Q: What does r²SCAN give for Ga2Al4O9 [P-3c1]?
A: The theoretical Kane energy E_P of the lowest direct interband transition is 2.77 eV.